DFT results

amorphous InGaZnO4, O atom (bonded to 1 In and 3 Zn; 3.38 Å from the defect) at an O vacancy (charge +2; the missing O was bonded to 2 Ga and 1 Zn; nearest metals Zn at 1.8 Å, Ga at 2.2 Å, Ga at 2.3 Å, Zn at 2.9 Å and Zn at 3.4 Å) by DFT-r2SCAN (remark: such values missed their lab check; a learned potential made the glass) => C_Q(¹⁷O) -2.47 MHz, quadrupolar asymmetry parameter ηQ 0.84
water-induced rupture of the Ge–Ge bond in the model SiGe cluster GeH(SiH₃)₂-GeH₃ in aqueous medium, direct reaction in pure water with 3 more waters included explicitly, no intermediate adduct by r²SCAN-D4/SMD//B3LYP-D4 (remark: this method missed its lab check; ωB97M-V's barriers for Ge and SiGe are far above those from measured etch rates) => Gibbs free energy barrier at 25 °C (largest rise from the reactants or any preceding minimum) 181.8 kJ/mol, decadic logarithm of the Eyring–Polanyi rate per bond in s⁻¹ at 25 °C in neat water -19.1
Ru(CH₂CHCHCH₂)_ads → Ru_ads + CH₂CHCHCH₂_ads on ruthenium (0001) by r²SCAN+rVV10//rev-vdW-DF2 (remark: this method puts whole depositions too far uphill) => energy change of the surface reaction, each species adsorbed on its own -0.18 eV
B-decorated bcc Mo Σ11(113)[11̄0] symmetric tilt GB, interstitial segregant, 3.04 atoms/nm² of boundary by DFT-r2SCAN => d_min(B-Mo) 2.23 Å, QTAIM (Bader) atomic charge of the B solute -1.17 e, expansion normal to the boundary relative to the clean boundary 0.08 Å
methylated amorphous SiO₂ with 2.8 × 10¹⁴ Si-CH₃/cm² and 1.4 × 10¹⁴ OH/cm² (SiOCH model), reaction O-H* + MoO2Cl2 → O-MoO2Cl* + HCl at a full inhibitor layer of trimethoxy(propyl)silane (bound by Si(nPr)(OMe)3 + H* → SiC5H13O2* + CH4O; 0.7 per nm²), at a gas pressure of 10 Pa, in a 1.45 nm² simulation cell by transition-state theory on rev-vdW-DF2//r²SCAN+rVV10 (remark: not checked against measurements; one patch of a glass that a learned potential made; the slab may have a lower form; with estimated vibrations) => base-10 logarithm of the per-site net rate in s⁻¹ at 250 °C, assuming no competing reactions -8.0, base-10 logarithm of the per-site net rate in s⁻¹ at 400 °C, assuming no competing reactions -6.3, base-10 logarithm of the per-site net rate in s⁻¹ at 550 °C, assuming no competing reactions -5.1
the aqueous conversion of [SiO(H2SiO4)(H3SiO4)(OH)]²⁻ (tetrahedral, singlet, ligand bound by 2 O, protonated at O ×5) to [Si(H2SiO4)2(OH)2]²⁻ (tetrahedral, singlet, ligand bound by 2 O, protonated at O ×4), balanced by liquid water; ligand, in any protonation state: silicate by r²SCAN-D4/SMD//B3LYP-D4 with no outer waters (remark: not checked against measurements) => standard Gibbs free energy change at 25 °C 10.3 kJ/mol
monoclinic HfO₂ in P2₁/c, monoclinic, oxygen divacancy, charge -1, spin 1/2, on the O site with 4 Hf at a mean 2.20 Å and the O site with 4 Hf at a mean 2.20 Å, about Ci symmetry, nucleus: O with 3 Hf at 2.04 to 2.13 Å, 3.69 Å from the atom with the most spin, mean of 2 alike by r²SCAN on HSE06 geometries => ¹⁷O quadrupole coupling constant -0.51 MHz, integrated spin magnetization in the atom's Voronoi volume 0.015 electrons
bare Rh(111), surface Rh atom (bonded to H and 9 Rh, and to Se of the adsorbate; 0.1 Å above the adsorbate-free surface's top heavy atom; one of 2 alike) beside reacted H2Se (split into Se (on Rh) and 2 × H (on Rh)), coverage 1.01 per nm² by r²SCAN on r²SCAN+rVV10 geometries (remark: other products may be lower) => Bader charge on Rh in the ground state 0.02 e, atoms-in-molecules (AIM) charge on Rh with the core vacancy present and its charge counted -0.10 e